compound	space group	functional	result
tetragonal Ta7Mo2Ga3(210) surface	P42/mmc, tetragonal	r2SCAN	γ_surf 2.33 J/m²
tetragonal CdMn4S5	I4/m, tetragonal	r2SCAN, quasi-harmonic to first order	mean linear thermal expansion coefficient at 300 K from r2SCAN 16.8 ×10⁻⁶ K⁻¹; mean αL (r²SCAN, 300–1000 K) 17.5 ×10⁻⁶ K⁻¹; average Grüneisen parameter at 300 K (r2SCAN) 1.92; thermal pressure coefficient αK_T at 300 K calculated with r²SCAN 4.15 MPa/K